Computed values

Q: What does DFT-r2SCAN give for Nb₄Rh₅Ir (P-1)?
A: The avg. Im ε_inter for λ from 800 to 2500 nm is 61.

Task: estimate the DFT-r2SCAN result for Ag₃SiS₄ (Pmn2₁).
Answer: avg. Im ε_inter for λ from 800 to 2500 nm 5.7

Q: What does DFT-r2SCAN give for ScRhIrSi₂ (I-4m2)?
A: The avg. Im ε_inter for λ from 800 to 2500 nm is 26.

Q: What does DFT-r2SCAN give for BiO2 (P42/mnm)?
A: The avg. Im ε_inter for λ from 800 to 2500 nm is 1.3.

Q: What does DFT-r2SCAN give for MgAu₅Zn₂ (Fmm2)?
A: The avg. Im ε_inter for λ from 800 to 2500 nm is 38.

Q: What does DFT-r2SCAN give for Sc₃Zn₂Ga (P-3m1)?
A: The avg. Im ε_inter for λ from 800 to 2500 nm is 11.

Task: estimate the DFT-r2SCAN result for Ca₆Rh₂Pt (Immm).
Answer: avg. Im ε_inter for λ from 800 to 2500 nm 32

Q: What does DFT-r2SCAN give for Lu₅Ge₃ (P6₃/mcm)?
A: The avg. Im ε_inter for λ from 800 to 2500 nm is 18.

Q: What does DFT-r2SCAN give for LaPd₅Sn₂ (Immm)?
A: The avg. Im ε_inter for λ from 800 to 2500 nm is 29.

Q: What does DFT-r2SCAN give for NiRh₃As₂ (Ibam)?
A: The avg. Im ε_inter for λ from 800 to 2500 nm is 25.

Task: estimate the DFT-r2SCAN result for FeCoGaAl (I-4m2).
Answer: avg. Im ε_inter for λ from 800 to 2500 nm 26

Q: What does DFT-r2SCAN give for BaNbRhAs2 (I-4m2)?
A: The avg. Im ε_inter for λ from 800 to 2500 nm is 14.

Q: What does DFT-r2SCAN give for Ta₅Ru₆Zn (Cmmm)?
A: The avg. Im ε_inter for λ from 800 to 2500 nm is 31.

Q: What does r2SCAN+rVV10 give for BiScS₂ (P2/c)?
A: The avg. Im ε_inter for λ from 800 to 2500 nm is 1.1.

Q: What does DFT-r2SCAN give for Ti2NiRh2 (Cmc21)?
A: The avg. Im ε_inter for λ from 800 to 2500 nm is 50.

Task: estimate the DFT-r2SCAN result for Ba₂AuSn₂ (C2/m).
Answer: avg. Im ε_inter for λ from 800 to 2500 nm 15

Q: What does DFT-r2SCAN give for Ti3PdZn2 (P4mm)?
A: The avg. Im ε_inter for λ from 800 to 2500 nm is 33.

Q: What does DFT-r2SCAN give for Zr3Zn2In (P4/mmm)?
A: The avg. Im ε_inter for λ from 800 to 2500 nm is 36.

Task: estimate the DFT-r2SCAN result for Ba₄PtSi₃ (Pmm2).
Answer: avg. Im ε_inter for λ from 800 to 2500 nm 18

Task: estimate the DFT-r2SCAN result for Co₃Rh (Pmm2).
Answer: avg. Im ε_inter for λ from 800 to 2500 nm 48

Task: estimate the DFT-r2SCAN result for Y3AgAl3Ge2 (P-62m).
Answer: avg. Im ε_inter for λ from 800 to 2500 nm 29

Task: estimate the DFT-r2SCAN result for Ca₂PtP (Amm2).
Answer: avg. Im ε_inter for λ from 800 to 2500 nm 9.6

Task: estimate the DFT-r2SCAN result for Zr₄SiC₂ (Cmcm).
Answer: avg. Im ε_inter for λ from 800 to 2500 nm 24

Task: estimate the DFT-r2SCAN result for CaAu₁₀Zn₂ (Fmmm).
Answer: avg. Im ε_inter for λ from 800 to 2500 nm 52